compound & space group & system & method & E_vac − EF [eV] & measured \\
\hline
orthorhombic yttrium rhodium silicide YRhSi & Pnma, no. 62 & (101) surface & DFT (r2SCAN) & 2.87 & - \\
BaBe2Ge2 & I4/mmm & (112) surface & DFT-PBE & 3.38 & - \\
BaMo3P3 & P63/m & (10-10) surface & DFT-PBE & 3.70 & - \\
cubic intermetallic Ra3Ir4Sn4 & I-43m, no. 217 & (110) surface & r2SCAN+rVV10 & 2.11 & - \\
fluorite-type LaH2 & Fm-3m & (111) surface & DFT-PBE & 2.57 & - \\
cubic intermetallic Hf2ReOs & Fm-3m, no. 225 & (311) surface & DFT (r2SCAN) & 3.68 & - \\
orthorhombic intermetallic Sr5NiPd3Cu & Cmc21, no. 36 & (010) surface, ISPIN = 1 & DFT (r2SCAN) & 2.30 & - \\
fluorite-type CoSi2 & Fm-3m & (111) surface, no spin & DFT-PBE & 5.08 & CoSi2 (Fm-3m): work function 4.62 eV (polycrystal) \\
tetragonal actinium platinum silicide AcPt2Si2 & I4/mmm, no. 139 & (001) surface & DFT (r2SCAN) & 1.80 & - \\
hexagonal thorium germanide ThGe2 & P6/mmm, no. 191 & (10-10) surface & r2SCAN+rVV10 & 4.27 & - \\
cubic intermetallic LaIr3 & Pm-3m, no. 221 & (221) surface & DFT-PBE & 3.36 & - \\
ThCr2Si2-type KNi2Se2 & - & (103) surface, ISPIN = 1 & DFT-PBE & 3.88 & - \\